Computed values

| Crystal | Symmetry | System | Functional | Remark | Result |
|---|---|---|---|---|---|
| diamond cubic silicon | - | In_Si–Te_Si center, charge 0, spin 1/2, about C3v symmetry, nucleus: Si with 3 Si at 2.33 to 2.34 Å and 1 Te at 2.61 Å, with the most spin, mean of 3 alike | HSE06 hybrid DFT | the cell is far too small for this state | Voronoi atomic spin population ρ 0.083 electrons; s-orbital spin population in the atom's PAW sphere 0.002 electrons; p-orbital spin population in the atom's PAW sphere 0.026 electrons; atomic d spin population ρd (PAW sphere) 0.001 electrons |
| m-hafnium oxide | - | In_Hf–Li_i center, charge +1, spin 1/2, about C1 symmetry, nucleus: Hf with 7 O at 2.05 to 2.24 Å, 3.56 Å from the atom with the most spin | HSE06 hybrid DFT | - | Voronoi atomic spin population ρ -0.006 electrons; atomic d spin population ρd (PAW sphere) -0.006 electrons |
| zinc-blende gallium arsenide | - | S_As–H_i center, charge +1, spin 1/2, about C3v symmetry, nucleus: Ga with 4 As at 2.44 to 2.45 Å, 6.78 Å from the atom with the most spin, mean of 3 alike | r2SCAN on HSE06 geometries | this charge is never the stable one | Voronoi atomic spin population ρ 0.015 electrons |
| HfZrO4 | Pc | Y on Zr's site next to a vacancy of O, polar orthorhombic phase, Hf and Zr in alternate (001) planes, charge +2, spin 1/2, on the O site with 1 Hf and 2 Zr at a mean 2.11 Å, about C1 symmetry, nucleus: Hf with 7 O at 2.07 to 2.24 Å, 2.11 Å from the atom with the most spin | DD-PBE0 on HSE06 geometries | - | Voronoi atomic spin population ρ -0.006 electrons |
| tetragonal SrTiO3 | I4/mcm | Co on Ti's site, charge -2, spin 3/2, about Ci symmetry, nucleus: Ti with 6 O at 1.81 to 2.05 Å, 3.86 Å from the atom with the most spin, mean of 4 alike | PBEsol on HSE06 geometries | some of the distortion may be the host's own | Voronoi atomic spin population ρ 0.002 electrons |
| 3C-silicon carbide | F-43m, cubic | Cr_Si, 3C polytype, charge +1, spin 1/2, about D2d symmetry, nucleus: Si with 4 C at 1.88 to 1.92 Å, 3.09 Å from the atom with the most spin, mean of 4 alike | HSE06 hybrid DFT | - | Voronoi atomic spin population ρ -0.003 electrons; p-orbital spin population in the atom's PAW sphere -0.002 electrons; atomic d spin population ρd (PAW sphere) -0.001 electrons |
| 3C-gallium phosphide | - | V_Ga–H_i center, charge 0, spin 1, about C3v symmetry, nucleus: Ga with 4 P at 2.34 to 2.37 Å, 2.34 Å from the atom with the most spin, mean of 3 alike | r2SCAN on HSE06 geometries | - | Voronoi atomic spin population ρ 0.002 electrons |
| monoclinic zirconia | - | Rh_Zr, charge +1, spin 1, about C1 symmetry, nucleus: Zr with 7 O at 2.03 to 2.32 Å, 3.45 Å from the atom with the most spin | HSE06 hybrid DFT | - | Voronoi atomic spin population ρ 0.001 electrons; s-orbital spin population in the atom's PAW sphere 0.001 electrons; p-orbital spin population in the atom's PAW sphere 0.001 electrons; atomic d spin population ρd (PAW sphere) -0.001 electrons |
| wurtzite GaN | P63mc | Zn on Ga's site next to Zn on Ga's site, charge 0, spin 1, about Cs symmetry, nucleus: Ga with 4 N at 1.93 to 1.95 Å, 1.93 Å from the atom with the most spin | r2SCAN on HSE06 geometries | probably depends on the cell's size | Voronoi atomic spin population ρ -0.005 electrons |
| α-alumina | R-3c, rhombohedral | Ca_Al–Hf_Al center, charge +1, spin 1/2, about C1 symmetry, nucleus: Hf with 6 O at 2.00 to 2.07 Å, part of the defect, 5.35 Å from the atom with the most spin | HSE06 hybrid DFT | - | Voronoi atomic spin population ρ 0.000 electrons |
| beta-gallium oxide | C2/m, monoclinic | Al_Ga–Be_Ga center, charge +1, spin 1, on the Ga site with 4 O at a mean 1.84 Å and the Ga site with 6 O at a mean 2.00 Å, about C1 symmetry, nucleus: Ga with 4 O at 1.81 to 1.93 Å, 3.37 Å from the atom with the most spin | HSE06 hybrid DFT | - | Voronoi atomic spin population ρ -0.007 electrons; s-orbital spin population in the atom's PAW sphere -0.004 electrons; p-orbital spin population in the atom's PAW sphere -0.009 electrons; atomic d spin population ρd (PAW sphere) 0.003 electrons |
| IGZO (InGaZnO4) | P2/m, monoclinic | Zn_Ga–V_O center, Ga and Zn ordered in rows, charge 0, spin 1/2, on the O site with 2 Ga and 2 Zn at a mean 1.99 Å, about Cs symmetry, nucleus: O with 2 Ga at 1.87 to 1.95 Å and 2 Zn at 2.05 to 2.21 Å, 2.21 Å from the atom with the most spin, mean of 2 alike | r2SCAN on HSE06 geometries | this charge is never the stable one | Voronoi atomic spin population ρ 0.042 electrons |
| hafnium silicate (HfSiO4) | I4_1/amd, tetragonal | Ti_Hf–V_Si center, charge -1, spin 1/2, about C2v symmetry, nucleus: Hf with 8 O at 2.10 to 2.26 Å, 4.78 Å from the atom with the most spin, mean of 2 alike | PBEsol on HSE06 geometries | - | Voronoi atomic spin population ρ -0.001 electrons |
| hexagonal lanthanum oxide | P-3m1, trigonal | Hf_La–Zr_La center, charge +1, spin 1/2, about Cs symmetry, nucleus: La with 7 O at 2.39 to 2.83 Å, 5.09 Å from the atom with the most spin | r2SCAN on HSE06 geometries | this charge is never the stable one | Voronoi atomic spin population ρ 0.041 electrons |
| zinc-blende indium phosphide | F-43m, cubic | P_In–P_In center, charge +1, spin 1/2, about C1 symmetry, nucleus: P with 4 In at 2.56 to 2.59 Å, 4.21 Å from the atom with the most spin | HSE06 hybrid DFT | this charge is never the stable one | Voronoi atomic spin population ρ 0.030 electrons; s-orbital spin population in the atom's PAW sphere 0.005 electrons; p-orbital spin population in the atom's PAW sphere 0.012 electrons; atomic d spin population ρd (PAW sphere) 0.001 electrons |
| carbon (C) | Fd-3m, cubic | Si_C–V_C center, charge -1, spin 1/2, about C2h symmetry, nucleus: C with 4 C at 1.52 to 1.56 Å, 1.52 Å from the atom with the most spin, mean of 4 alike | r2SCAN on HSE06 geometries | - | Voronoi atomic spin population ρ 0.008 electrons |